DFT results

| crystal | symmetry | case | functional | remark | result |
|---|---|---|---|---|---|
| Zr$_{3}$ON | C2/m | (131) surface plane | DFT (r2SCAN) | on (131), with the saddle 0.15 eV below the gas | r2SCAN activation energy for H$_{2}$ dissociation from the gas phase 0 eV |
| CaB$_{2}$C$_{6}$ | P6/mmm | (0001) surface plane | DFT (r2SCAN) | on (0001), next to B and Ca | r2SCAN activation energy for H$_{2}$ dissociation from the gas phase 0.238 eV; DFT-r2SCAN reaction barrier for H$_{2}$ dissociation from the adsorbed molecular precursor 0.45 eV; TS energy for H$_{2}$ bond scission calculated with the r2SCAN meta-GGA 0.24 eV; r2SCAN final-state (FS) energy of H$_{2}$ split into neighbouring adsorbates 0.10 eV |
| K$_{2}$PbTe$_{2}$ | Cmc2$_{1}$ | (130) surface plane | DFT (r2SCAN) | on (130), next to K, Pb and Te | r2SCAN activation energy for H$_{2}$ dissociation from the gas phase 1.131 eV; r2SCAN final-state (FS) energy of H$_{2}$ split into neighbouring adsorbates 0.93 eV; TS energy for H$_{2}$ bond scission calculated with the r2SCAN meta-GGA 1.13 eV |
| SbAsSe$_{3}$ | P2$_{1}$/c | (010) surface plane | DFT (r2SCAN) | on (010), next to As and Se | r2SCAN activation energy for H$_{2}$ dissociation from the gas phase 1.661 eV; TS energy for H$_{2}$ bond scission calculated with the r2SCAN meta-GGA 1.66 eV; r2SCAN final-state (FS) energy of H$_{2}$ split into neighbouring adsorbates 0.88 eV |
| ZrFeSi | Pnma | (101) surface plane | DFT (r2SCAN) | on (101), with the saddle 0.33 eV below the gas | r2SCAN activation energy for H$_{2}$ dissociation from the gas phase 0 eV |
| stannite Cu2ZnGeS4 | I-42m | (110) surface | DFT (r2SCAN) | on (110), next to S and Zn | r2SCAN activation energy for H$_{2}$ dissociation from the gas phase 0.693 eV; DFT-r2SCAN reaction barrier for H$_{2}$ dissociation from the adsorbed molecular precursor 0.79 eV; TS energy for H$_{2}$ bond scission calculated with the r2SCAN meta-GGA 0.69 eV |
| MnGa$_{2}$ | P4/mmm | (100) surface plane | DFT (r2SCAN) | on (100), nearest to Mn | r2SCAN activation energy for H$_{2}$ dissociation from the gas phase 0.037 eV; TS energy for H$_{2}$ bond scission calculated with the r2SCAN meta-GGA 0.04 eV |
| Sc$_{4}$CoRu$_{3}$ | I4/mmm | (100) surface plane | the study of a molecule's splitting in DFT (r2SCAN, on a path from the gas that only a learned potential relaxed) | on (100) | r2SCAN activation energy for H$_{2}$ dissociation from the gas phase 0 eV |
| AgSbSe | Pnma | (100) surface plane | DFT (r2SCAN) | on (100), next to Ag and Se | r2SCAN activation energy for H$_{2}$ dissociation from the gas phase 1.577 eV |
| ZrMnGe | Pnma | (101) surface plane | the study of a molecule's splitting in DFT (r2SCAN, on a path from the gas that only a learned potential relaxed) | on (101) | r2SCAN activation energy for H$_{2}$ dissociation from the gas phase 0 eV |
| Pd$_{2}$AgH$_{2}$ | I4/mmm | (103) surface plane | DFT (r2SCAN) | on (103), nearest to Pd | r2SCAN activation energy for H$_{2}$ dissociation from the gas phase 0.356 eV; r2SCAN final-state (FS) energy of H$_{2}$ split into neighbouring adsorbates 0.34 eV; TS energy for H$_{2}$ bond scission calculated with the r2SCAN meta-GGA 0.36 eV |
| CuZn2AlS4 | I-42m | (102) surface | DFT (r2SCAN) | on (102), next to Al and S | r2SCAN activation energy for H$_{2}$ dissociation from the gas phase 0.55 eV; DFT-r2SCAN reaction barrier for H$_{2}$ dissociation from the adsorbed molecular precursor 0.64 eV; TS energy for H$_{2}$ bond scission calculated with the r2SCAN meta-GGA 0.55 eV; r2SCAN final-state (FS) energy of H$_{2}$ split into neighbouring adsorbates -0.09 eV |
| LaMg$_{3}$Ag$_{2}$ | P6/mmm | (10$\bar{1}$0) surface plane | the study of a molecule's splitting in DFT (r2SCAN, on a path from the gas that only a learned potential relaxed) | on the LaMg side of (10−10) | r2SCAN activation energy for H$_{2}$ dissociation from the gas phase 0 eV |
| Cu$_{3}$TiS$_{4}$ | P$\bar{4}$3m | (100) surface plane | DFT (r2SCAN) | on (100), next to Cu and S | r2SCAN activation energy for H$_{2}$ dissociation from the gas phase 0.52 eV; DFT-r2SCAN reaction barrier for H$_{2}$ dissociation from the adsorbed molecular precursor 1.19 eV; TS energy for H$_{2}$ bond scission calculated with the r2SCAN meta-GGA 0.52 eV; r2SCAN final-state (FS) energy of H$_{2}$ split into neighbouring adsorbates 0.19 eV |
| chalcopyrite LiInTe2 | I-42d | (102) surface | DFT (r2SCAN) | on (102), nearest to In and Te | r2SCAN activation energy for H$_{2}$ dissociation from the gas phase 0.79 eV; DFT-r2SCAN reaction barrier for H$_{2}$ dissociation from the adsorbed molecular precursor 0.88 eV; TS energy for H$_{2}$ bond scission calculated with the r2SCAN meta-GGA 0.79 eV; r2SCAN final-state (FS) energy of H$_{2}$ split into neighbouring adsorbates 0.20 eV |
| kusachiite (Bi$_{2}$CuO$_{4}$) | - | (001) surface plane | DFT (r2SCAN) | on (001), next to Cu and O | r2SCAN activation energy for H$_{2}$ dissociation from the gas phase 0.918 eV; r2SCAN final-state (FS) energy of H$_{2}$ split into neighbouring adsorbates 0.45 eV; TS energy for H$_{2}$ bond scission calculated with the r2SCAN meta-GGA 0.92 eV |